Simulation summary

compound	space group	system	theory	result
GaInO3 II	-	Mo-on-In substitution, 1-in-6 replacement	PBEsol+U	net spin magnetic moment per cell 3.001 μB; highest spin moment of any atom 2.630 μB
Ga4Pt4La3	C2/m	-	DFT-PBEsol	D(E) averaged from about 0.4 eV below to about 0.4 eV above E_F 0.493 states/eV per atom
Nb4W3	-	(0001) film, about 13 Å thick ({111} on the underlying cubic axes)	DFT-PBEsol	cell length a 4.541 Å; mean nearest-neighbour (NN) spacing 2.667 Å; thickness t measured between outermost atomic centres 11.38 Å
ordered InP0.8Sb0.2	-	(010)-oriented slab, approximately 11 Å thick, {110} in cubic notation	DFT-PBEsol	ionization energy 4.66 eV
Co2RhLa6(11-20) surface	P-31m	t_film = 3.5 Å	HISS	D(E) averaged from about 0.2 eV below to about 0.2 eV above E_F 0.873 states/eV per atom
ordered W0.5Mo0.5Pd2	P4/mmm	Ta-on-W substitution, 1-in-9 replacement	DFT-PBEsol	D(E) averaged from about 0.4 eV below to about 0.4 eV above E_F 0.732 states/eV per atom
BaLi4As2	R-3m	-	DFT-PBEsol	electron effective mass m* 0.39 m₀
Sc2AsS	R-3m	Mo-on-Sc substitution, 1-in-14 replacement	DFT-r2SCAN	ΔE_sub 4.02 eV
Ni5S7O	Cm	-	DFT-PBEsol	E_form -0.40 eV per atom
AlIn5P5As	Cm	neutral O interstitial, calculated in a cell of 36 atoms	DFT-HSE06	calculated largest eigenvalue gap in the neighborhood of the Fermi level 1.585 eV; calculated E_gap (HOMO-LUMO) 1.585 eV
RhGe4	P3121	(10-10) surface, 14.3 Å film	DFT-PBEsol	E_surf 1.17 J/m2
Ge2SnCl7F	Cm	-	rev-vdW-DF2	E_form -1.13 eV per atom